Simulation summary

## TaDyN2Se (space group P3m1)
G0W0 from r2SCAN results
remark: 4f levels left out
computed G0W0 band gap used for the scissor correction of the spectrum: 1.48 eV
computed Eg^QP (G₀W₀): 1.48 eV

## MoLiN2(10-14) surface (space group P63/mmc)
r²SCAN results
workfunction: 5.05 eV

## HfMgO3 (space group R3c)
Boltzmann equation in r2SCAN results
proportion of κL due to wave-like phonon tunnelling at 300 K (Boltzmann equation, r2SCAN): 2.29 %
κph anisotropy ratio (max/min, 300 K, r2SCAN-BTE): 1.19
lattice contribution to the thermal conductivity along the least conducting axis at 300 K, calculated by solving the BTE with the r²SCAN functional: 11.36 W/mK
average frequency-normalised phonon linewidth at 300 K (Boltzmann transport, r2SCAN): 1.33 %
κl,avg (300 K, phonon BTE, r2SCAN): 12.08 W/mK

## ZnCu5O8 (space group I-4m2)
Boltzmann equation in the hybrid HSE06 results
remark: without scattering by spins
highest-to-lowest directional ratio of lattice thermal conductivity κl at 300 K obtained by solving the BTE with HSE06: 1.31
lowest directional lattice thermal conductivity at 300 K from the Boltzmann transport equation with HSE06: 9.01 W/mK
orientationally averaged κph at T = 300 K from the BTE with HSE06 force constants: 10.87 W/mK